Computed values

TiZr4Sc3 (Pmm2)
functional: r²SCAN
net magnetic moment: 0.00 μB per atom

GaLaCa2N (P4/mmm)
functional: r²SCAN
formation energy: -0.84 eV per atom

Hf6NiSi2 (P-62m)
functional: r²SCAN
nearest neighbours (Hf–Ni): 2.56 Å
nearest neighbours (Hf–Si): 2.83 Å

Rb2SrCdF6 (Fm-3m)
functional: HSE
calculated least direct gap: 7.30 eV
calculated band gap with spin-orbit coupling: 6.75 eV

ScSi (Pnma)
functional: r²SCAN
electrons per atom (filled shells, Sc 3d): 2.0
band centre from the Fermi level (filled shells, Sc 3d): -1.86 eV
electrons per atom (filled shells, Si 3p): 3.1
band centre from the Fermi level (filled shells, Si 3p): -3.35 eV

Sc4SiTe2Se (P2/m)
functional: r²SCAN
permittivity at 633 nm (ε1): 5.0
permittivity at 633 nm (ε2): 12

C3H6O2 (P21/c)
functional: r²SCAN+rVV10 shifted to the HSE06 gap
refractive index at long wavelengths: 1.54
electronic permittivity: 2.38
refractive index at 589 nm: 1.56
birefringence at long wavelengths: 0.130
birefringence at 589 nm: 0.136
Abbe number: 69

MgFe4P4O16 (Pm)
functional: r²SCAN+U
electron mass (along b): 25 m_e
electron mass (along a): 30 m_e

PbLi2O3 (C2/c)
functional: r²SCAN
mean Bader charge (Li): 0.91 e
mean Bader charge (Pb): 2.09 e
mean Bader charge (O): -1.30 e

ordered CaIn0.5Ga3.5 (P-4m2)
functional: r²SCAN
colour CIELAB (L*): 82
colour CIELAB (a*): 2
colour CIELAB (b*): -4
colour CIELAB (C*): 4

Ta3HfMg2N6 (C2/m)
functional: r²SCAN
states at the Fermi level: 0.25 per eV per atom

Al4Pd2ScSr (Amm2)
functional: r²SCAN
absorption of a small sphere in water (400 to 700 nm): 18 μm²/μm³
absorption of a small sphere in water (700 to 1350 nm): 6.4 μm²/μm³